macedonite (PbTiO3), +2% biaxial strain parallel to (110), zero out-of-plane strain by r2SCAN => E(ε) − E(0) 6.796 meV atom⁻¹, half-trace of the in-plane stress tensor (compression negative) 3.900 GPa
Au2AgIn2Sn in P-4m2, #115, (001) biaxial strain, ε = -1.5% by HSE12s (remark: doubtful) => E(ε) − E(0) 2.830 meV atom⁻¹
BeHg2ZnTe4 in R3m, #160, (10-10) biaxial strain, ε = -1.2% by PBEsol => E(ε) − E(0) 2.165 meV atom⁻¹, half-trace of the in-plane stress tensor (compression negative) -0.982 GPa
SiC in P42/mnm, #136, -3% [100] uniaxial strain, lateral dimensions fixed by PET-MAD-S 1.6 (machine-learned potential) => E(ε) − E(0) 10.45 meV atom⁻¹, σ_uniaxial (tensile > 0) -10.36 GPa
ScSbO4 in Cmmm, #65, +1.6% [010] uniaxial strain, lateral dimensions fixed by PBEsol => E(ε) − E(0) 2.510 meV atom⁻¹, σ_uniaxial (tensile > 0) 4.548 GPa
Mo3WO12 in Cm, #8, +2.4% biaxial strain parallel to (001), zero out-of-plane strain by r2SCAN => E(ε) − E(0) 12.90 meV atom⁻¹, half-trace of the in-plane stress tensor (compression negative) 5.520 GPa
RbAg3Te2 in P-3m1, #164, +1.6% biaxial strain parallel to (0001), zero out-of-plane strain by r2SCAN => E(ε) − E(0) 2.102 meV atom⁻¹, half-trace of the in-plane stress tensor (compression negative) 0.544 GPa
InPS4 in I-4, #82, +1.5% [001] uniaxial strain, lateral dimensions fixed by r2SCAN => E(ε) − E(0) 0.499 meV atom⁻¹, σ_uniaxial (tensile > 0) 0.523 GPa
ThTeF2 in Pmmn, -2.4% uniaxial strain along [001] by r2SCAN => E(ε) − E(0) 2.983 meV atom⁻¹, σ_uniaxial (tensile > 0) -2.042 GPa
MgC2 in P42/mnm, #136, (001) biaxial strain, ε = +1% by PBEsol => E(ε) − E(0) 1.724 meV atom⁻¹, half-trace of the in-plane stress tensor (compression negative) 2.201 GPa
wurtzite BeTe in P63mc, #186, (11-20) biaxial strain, ε = +1.5% by GFN1-xTB (tight binding) => E(ε) − E(0) 5.898 meV atom⁻¹, half-trace of the in-plane stress tensor (compression negative) 2.887 GPa
ZnCdP4 in Pc, #7, [010], [001] shear strain component = +4.5% by PBEsol+D3(BJ) => E(ε) − E(0) 4.613 meV atom⁻¹, τ_shear 1.590 GPa
GaAl2N2P in Cm, #8, (100) biaxial strain, ε = +2.4% by MS0 => E(ε) − E(0) 13.83 meV atom⁻¹, half-trace of the in-plane stress tensor (compression negative) 6.792 GPa
LiGaSSe in I212121, #24, (010) biaxial strain, ε = -2% by r2SCAN => E(ε) − E(0) 3.809 meV atom⁻¹, half-trace of the in-plane stress tensor (compression negative) -1.450 GPa
Mg2Zn2SeTe3 in P-4m2, #115, [100], [001] shear strain component = +2.25% by PBEsol => E(ε) − E(0) 0.868 meV atom⁻¹, τ_shear 0.431 GPa
Li2O in P42/mnm, #136, +1.5% [100] uniaxial strain by PBEsol+D3(BJ) => E(ε) − E(0) -0.095 meV atom⁻¹, σ_uniaxial (tensile > 0) -0.758 GPa
BeS in P42/mnm, +4.5% biaxial strain in the (001) plane, other dimensions held by r2SCAN => E(ε) − E(0) 35.57 meV atom⁻¹, half-trace of the in-plane stress tensor (compression negative) 7.833 GPa
Bi12SnO20 in I23, #197, -3.6% [111] uniaxial strain, lateral dimensions fixed by r2SCAN => E(ε) − E(0) 6.881 meV atom⁻¹, σ_uniaxial (tensile > 0) -3.881 GPa
HgBe3S2Se2 in Pmm2, #25, (001) biaxial strain, ε = +0.8% by LDA => E(ε) − E(0) 0.756 meV atom⁻¹, half-trace of the in-plane stress tensor (compression negative) 0.910 GPa
CaZn2P2 in P-3m1, #164, +4.5% [11-20] uniaxial strain by optB88-vdW => E(ε) − E(0) 14.57 meV atom⁻¹, σ_uniaxial (tensile > 0) 5.034 GPa
Cd2HgZn3S6 in P3m1, #156, (10-10) biaxial strain, ε = -2% by PET-MAD-S 1.6+D3(BJ) (machine-learned potential) => E(ε) − E(0) 5.557 meV atom⁻¹, half-trace of the in-plane stress tensor (compression negative) -2.018 GPa
Sc2GaAlN4 in I-4, #82, (001) biaxial strain, ε = +2.4% by MACE-MPA-0 (machine-learned potential) => E(ε) − E(0) 4.713 meV atom⁻¹, half-trace of the in-plane stress tensor (compression negative) 2.154 GPa
GaAlN2 in P-4m2, #115, (001) biaxial strain, ε = -0.8% by PBEsol => E(ε) − E(0) 1.200 meV atom⁻¹, half-trace of the in-plane stress tensor (compression negative) -2.153 GPa
TeO3 in R-3c, #167, +1.6% biaxial strain parallel to (10-10), zero out-of-plane strain by r2SCAN => E(ε) − E(0) 6.377 meV atom⁻¹, half-trace of the in-plane stress tensor (compression negative) 5.351 GPa
GaTaO4 in Cmmm, +3% uniaxial strain along [010], other dimensions held by vdW-DF2 => E(ε) − E(0) 6.199 meV atom⁻¹, σ_uniaxial (tensile > 0) 5.486 GPa
SiP in P-3m1, #164, (0001) biaxial strain, ε = +1% by r2SCAN+D3(BJ) => E(ε) − E(0) 2.616 meV atom⁻¹, half-trace of the in-plane stress tensor (compression negative) 2.053 GPa
InAlSb2 in P-4m2, #115, (001) biaxial strain, ε = +0.8% by MS0 => E(ε) − E(0) 0.907 meV atom⁻¹, half-trace of the in-plane stress tensor (compression negative) 0.561 GPa
SnGeSi6 in Pmm2, +3% shear strain between [010] and [001] by LDA => E(ε) − E(0) 4.087 meV atom⁻¹, τ_shear 2.051 GPa
Hf2ZrIr6Pt3 in C2/m, #12, (001) biaxial strain, ε = -0.75% by PET-OMat-S (machine-learned potential) => E(ε) − E(0) 3.233 meV atom⁻¹, half-trace of the in-plane stress tensor (compression negative) -4.422 GPa
Be2Hg2ZnS5 in I-4m2, #119, -2.4% [110] uniaxial strain by PBEsol => E(ε) − E(0) 1.927 meV atom⁻¹, σ_uniaxial (tensile > 0) -1.310 GPa
CdZn4SeTe4 in R3m, #160, (10-10) biaxial strain, ε = +1.2% by Stillinger-Weber (force field) => E(ε) − E(0) 2.188 meV atom⁻¹, half-trace of the in-plane stress tensor (compression negative) 1.031 GPa
Be6S5O in P31m, #157, (0001) biaxial strain, ε = -0.8% by r2SCAN => E(ε) − E(0) 1.417 meV atom⁻¹, half-trace of the in-plane stress tensor (compression negative) -2.228 GPa